Computed values

We ran DFT-PBEsol on AlInPAs [Pm, monoclinic] and found that its density ρ is 4.287 g/cc, its mean NN distance is 2.449 Å, its unit-cell parameter a is 7.063 Å, its length of lattice vector b is 4.076 Å, its length of lattice vector c is 9.998 Å and its angle β between the conventional lattice vectors a and c is 90.09 deg. When the TaWGe2Si2(1 0 0) surface [C2/m, monoclinic] (16.4 Å film) is calculated with DFT-r2SCAN (remark: doubtful: it includes the strain energy of another functional's geometry), the γ_surf is 1.8 J/m^2. When a 2D slab of TaWSe4 [Pmmn, orthorhombic] (2 layers) is calculated with DFT (LDA), the E_vac − EF is 5.6 eV. When AlInSb2 [P4/mmm] is calculated with DFT-PBEsol (remark: doubtful), the density of states within about 0.4 eV of the Fermi energy is 0.531 states/eV per atom. We ran LAK on a neutral Sb monovacancy in NaSbO2 [C2/c, monoclinic] (32-atom cell, from the pure elements) (remark: doubtful: it includes the strain energy of another functional's geometry) and found that its formation energy E_f is 2.4 eV. When GaVC2 [P6_3mc, hexagonal] is calculated with PET-OMAD-S (machine-learned potential), the Hill-averaged shear modulus GH is 56.46 GPa, the E_Hill is 151.9 GPa, the C11 is 272.7 GPa, the C12 is 153.3 GPa, the C13 is 115.8 GPa and the C33 is 194.8 GPa. When a sheet of Bi2Te3-type In2Te3 [R-3m] (3 layers) is calculated with revPBE+D3(BJ), the E_vac − EF is 5.1 eV. When the CsZr2As2(1 0 0) surface [I4/mmm, tetragonal] (9.1 Å film) is calculated with DFT-PBE (remark: doubtful: it includes the strain energy of another functional's geometry), the γ_surf is 0.9 J/m^2. When Ga6PAs2Sb3 [Pm, monoclinic] is calculated with PET-OMat-S (machine-learned potential), the formation enthalpy is -0.2 eV per atom. When ScZnAlO4 [R3m, rhombohedral] is calculated with DFT (LDA), the min. optical phonon freq. at Γ (imag. as negative) is 109.4 1/cm. We ran r²SCAN+D3(BJ)-ATM on substitutional P on the Se site (site 2 of 5) in Cd3Mg3SSe5 [P3m1, trigonal] (1 in 20) (remark: doubtful: the moment doesn't fit the electron count, so bands are partly filled on this k-mesh) and found that its cell spin magnetic moment is 0.778 μ_B and its largest single-site spin moment (m_max) is 0.219 μ_B. When the Hg2Zn3S4Se(0 1 0) surface [Imm2, orthorhombic] (7.9 Å film) is calculated with DFT (LDA), the electron affinity is 4.4 eV. When CoNi3Si8 [Cmmm] is calculated with AM05, the density of states within about 0.4 eV of the Fermi energy is 0.196 states/eV per atom. We ran DFT-r2SCAN on KAgIn2Se4 [I-4] (remark: doubtful: it includes the strain energy of another functional's geometry) and found that its ΔE_mix vs. I-42d AgInSe2 and I-42d KInSe2 is 57.08 meV/atom. We ran PET-OMAD-S (machine-learned potential) on substitutional P on the S site in AsSbSTe2 [R3m, rhombohedral] (1 in 7) and found that its substitutional energy is 0.4 eV. When the (110) surface of IrMn [P4/mmm] (3.7 Å film) is calculated with DFT-PBE, the magnetization M is 1.7 μB per atom. We ran PBE+D3(BJ) on Ga4N3Cl3 [Cm, monoclinic] and found that its formation enthalpy is -0.6 eV per atom. We ran DFT-PBE on the B1 ZnO(0 0 1) surface (10.7 Å film) (remark: doubtful: it includes the strain energy of another functional's geometry) and found that its γ_surf is 0.5 J/m^2. When a (010) surface slab of CoFe (about 10 Å thick ({110} on the underlying cubic axes), with Mn for the outermost Fe) is calculated with DFT-PBEsol, the E_vac − EF is 4.5 eV. We ran DFT-PBE on the Al3As2Sb(1 0 0) surface [Imm2, orthorhombic] (8.3 Å film) and found that its electron affinity is 4.0 eV. When Al4As3P [P-43m, cubic] is calculated with GW (G0W0 from PBE), the calculated band gap Eg is 1.9 eV. We ran PET-OMat-S (machine-learned potential) on TiWGe [P-62m, hexagonal] and found that its K0 is 185 GPa. When the (100) surface of HfZrCu [I4mm] (6.3 Å film) is calculated with DFT-PBE, the calculated band gap Eg is 0.0 eV. When the (100) surface of BSbO4 [I-4] (7.2 Å film) is calculated with DFT-PBEsol, the ionization energy is 6.5 eV. We ran PBEsol+D3(BJ) on the NaCl-type LiI(1 1 0) surface (10.6 Å film) and found that its electron affinity is 2.0 eV. Measurements on LiI (Fm-3m) find an electron affinity of 1.4 eV. We ran DFT-PBEsol on P substituting for C in TaNbC [C2/m] (under +1.5% of biaxial strain in the (11-20) plane, 1 in 8) (remark: doubtful: it includes the strain energy of another functional's geometry) and found that its substitutional energy is 1.2 eV. We ran rev-vdW-DF2 on Nb2WMoS8 [Pmm2, orthorhombic] and found that its formation enthalpy is -1.1 eV per atom. We ran PET-OMat-S+D3(BJ) (machine-learned potential) on Ga2TeSe [P-3m1] (remark: without LO-TO splitting) and found that its highest phonon wavenumber at q = 0 (without LO–TO splitting) is 286 1/cm. We ran rVV10 on a 2D slab of H4FeMnO4 [P2/m, monoclinic] (2 layers) (remark: not the ground state) and found that its ionization energy is 1.9 eV. When Nb2Cd3Sb4 [P-43m, cubic] is calculated with LAK, the density of states within about 0.4 eV of the Fermi energy is 0.660 states/eV per atom. When wurtzite-stannite Cu2MnGeS4 is calculated with DFT (LDA) (remark: doubtful: it includes the strain energy of another functional's geometry), the formation enthalpy is -0.4 eV per atom. When the SnO2(10-10) surface [P3_121, trigonal] (7.6 Å film) is calculated with DFT-PBEsol, the mean NN distance is 1.965 Å, the film thickness (nucleus to nucleus) is 5.672 Å and the minimum distance between any two atoms is 1.917 Å.